Formula, Space group, Functional, Result
rhombohedral Zr3HfSb4, R3, r²SCAN, plasma frequency 3.75 eV; rms Fermi velocity 5.39 ×10⁵ m/s; resistivity times mean free path 20.1 ×10⁻¹⁶ Ω m²; lowest plasma frequency 3.74 eV; highest plasma frequency 3.77 eV; resistivity times mean free path along best axis 19.9 ×10⁻¹⁶ Ω m²
orthorhombic Pd9Ti5P7, Amm2, r²SCAN, plasma frequency 1.36 eV; rms Fermi velocity 1.56 ×10⁵ m/s; resistivity times mean free path 48.1 ×10⁻¹⁶ Ω m²; lowest plasma frequency 0.93 eV; highest plasma frequency 1.56 eV; resistivity times mean free path along best axis 38.7 ×10⁻¹⁶ Ω m²
cubic AlCuNi2, Fm-3m, r²SCAN, plasma frequency 6.38 eV; rms Fermi velocity 5.68 ×10⁵ m/s; resistivity times mean free path 8.01 ×10⁻¹⁶ Ω m²; spin polarisation of current 32 %
cubic Ga12PtTb4, Im-3m, r²SCAN, plasma frequency 3.52 eV; rms Fermi velocity 6.51 ×10⁵ m/s; resistivity times mean free path 27.9 ×10⁻¹⁶ Ω m²